compound & space group & system & theory & remark & result \\
\hline
B$_2$BaCo$_2$ & I4/mmm & neutral C in an interstitial position, supercell of 25 atoms & PBEsol & - & N(E) within ~0.4 eV of E$_F$ 0.468 states/eV per atom \\
MgYAg6 & C2/m & - & r2SCAN & - & N(E) within ~0.4 eV of E$_F$ 0.366 states/eV per atom \\
Au$_3$Ba$_2$CaSn$_4$ & P$\bar{4}$m2 & neutral Ca-on-Ba antisite, supercell of 30 atoms & HSE06 & - & N(E) within ~0.4 eV of E$_F$ 0.407 states/eV per atom \\
AsCu$_4$Ge$_3$La$_2$ & P4mm & Zn substituting for Ge (site 1 of 3), on 1 of 9 sublattice sites & HSEsol & - & N(E) within ~0.4 eV of E$_F$ 0.223 states/eV per atom \\
L1₁-ordered CuPt & - & Mo substituting for Cu, on 1 of 16 sublattice sites & PBEsol & - & N(E) within ~0.4 eV of E$_F$ 0.583 states/eV per atom \\
Au$_7$Cu$_2$ & P$\bar{6}$2m & Li substituting for Au (12-fold site), on 1 of 21 sublattice sites & r2SCAN & doubtful & N(E) within ~0.4 eV of E$_F$ 0.285 states/eV per atom \\
1T-vanadium diselenide & - & Pb substituting for vanadium, 25% Pb doping & rVV10 & - & N(E) within ~0.4 eV of E$_F$ 0.663 states/eV per atom; electron spin polarization in an energy window around E$_F$ 36.48 %; net spin magnetic moment per cell 3.39 μB; highest spin magnetic moment among all atomic sites 1.245 μB \\
Ca$_4$H$_{12}$Rh$_3$ & Im$\bar{3}$m & O substituting for H (1-fold site), on 1 of 24 sublattice sites & r2SCAN & - & N(E) within ~0.4 eV of E$_F$ 0.092 states/eV per atom \\
AgBrCl & - & neutral Cl vacancy in a sheet, 36-atom cell & HSEsol & doubtful: the run may have ended in a false, metastable or unconverged electronic or spin state & N(E) within ~0.4 eV of E$_F$ 0.643 states/eV per atom \\
Nb$_2$NiS$_4$ & P$\bar{1}$ & - & HSE06 & - & N(E) within ~0.4 eV of E$_F$ 0.445 states/eV per atom \\
NbS$_2$Se$_2$W & P3m1 & neutral W self-interstitial, supercell of 48 atoms & HSE06 & - & N(E) within ~0.4 eV of E$_F$ 0.346 states/eV per atom \\
ordered Hf$_{0.25}$Zr$_{0.75}$Sb$_{0.5}$As$_{0.5}$ & P3m1 & Zn substituting for As (next to 6 Zr), on 1 of 8 sublattice sites & r2SCAN & - & N(E) within ~0.4 eV of E$_F$ 0.406 states/eV per atom \\
L12 Cu$_3$Pd & Pm$\bar{3}$m & As substituting for Cu, on 1 of 24 sublattice sites & r2SCAN+rVV10 & - & N(E) within ~0.4 eV of E$_F$ 0.296 states/eV per atom \\
FeMn$_2$Ni$_7$Pt$_2$ & Cmmm & neutral vacancy on the Ni sublattice (next to 4 Mn, 4 Ni and 4 Pt), supercell of 24 atoms & r2SCAN & - & N(E) within ~0.4 eV of E$_F$ 0.615 states/eV per atom; electron spin polarization in an energy window around E$_F$ -37.62 %; net spin magnetic moment per cell 31.86 μB; highest spin magnetic moment among all atomic sites 3.845 μB \\
HfSe$_2$Te$_4$VZr & P1 & - & r2SCAN+D3(BJ) & - & N(E) within ~0.4 eV of E$_F$ 0.435 states/eV per atom; electron spin polarization in an energy window around E$_F$ 53.10 %; highest spin magnetic moment among all atomic sites 1.821 μB; enthalpy of mixing ΔH$_{mix}$ from the R3 end members HfZrVTe$_6$ and HfZrVSe$_6$ 8.602 meV per atom \\
HfHgGa2 & C2/m & - & MVS & - & N(E) within ~0.4 eV of E$_F$ 0.298 states/eV per atom \\